Calculated properties

ordered CuGa0.5Al0.5SeS (space group C2) by r2SCAN + SOC -> undoped conductivity over relaxation time (best conducting, 900 K) 0.0020 ×10¹⁸ per Ω m s, undoped conductivity over relaxation time (second, 900 K) 0.0019 ×10¹⁸ per Ω m s, undoped conductivity over relaxation time (third, 900 K) 0.0018 ×10¹⁸ per Ω m s